First-principles data

Within one-shot HSE06 on r²SCAN+rVV10 orbitals and geometries, an isolated slab with 8 metal-atom layers built from bulk ferroelectric Pca21 ZrO$_{2}$ in the (101) orientation (polar axis ∥ c, O→N substitution on the (+) face and H⁺ added on the (−) face, 1 each per cell (37 Å²)) (remark: not checked against measurements; sensitive to the arrangement of H) is found to have a Δ(E$_{vac}$ − E$_{VBM}$) relative to the bare film (bulk VBM, mean of the two faces) of -0.54 eV.
Within one-shot HSE06 on r²SCAN+rVV10 orbitals and geometries, an isolated slab with 8 metal-atom layers built from bulk ferroelectric Pca21 HfO$_{2}$ in the (101) orientation (polarization along c, H$_{2}$O adsorbed on both sides, 4 per side per 36 Å² surface cell) (remark: not checked against measurements; it may have no barrier to the lower form; some molecules are loosely bound and turn easily; sensitive to the arrangement of H; only metastable) is found to have a Δ(E$_{vac}$ − E$_{VBM}$) relative to the bare film (bulk VBM, mean of the two faces) of -0.18 eV.
a free-standing (111) film of 4 cation layers cut from polar orthorhombic (Pca21) Hf0.5Zr0.5O2 (polar axis c, Hf and Zr in alternate planes, with 1 × (OH⁻ added on the positive face and H⁺ added on the negative face) per 45 Å² cell) was studied in one-shot HSE06 on r²SCAN+rVV10 orbitals and geometries (remark: not checked against measurements; sensitive to the arrangement of H), where its Δ(E$_{vac}$ − E$_{VBM}$) relative to the bare film (bulk VBM, mean of the two faces) equals -0.56 eV.